| formula | space group | theory | phonon energy at which the cumulative resistivity at 77 K reaches 50% of its total [meV] |
|---|---|---|---|
| Ga2Pd2Ca3 | Pbcm | PBEsol | 12 |